Q: What does r2SCAN+rVV10 give for a free-standing (001) film of 6 cation layers cut from polar orthorhombic (Pca21) HfO2 (polar axis c, 1×2 cell, with 2 × (OH⁻ added on the positive face and H⁺ added on the negative face), doped with 2 In for Hf and 1 O vacancy per 52 Å² cell, dopants in the outermost cation layer at the polarization's negative face) (remark: not checked against measurements)?
A: The solution energy (taking up bixbyite In2O3 and giving off monoclinic HfO2) is -0.275 eV per In.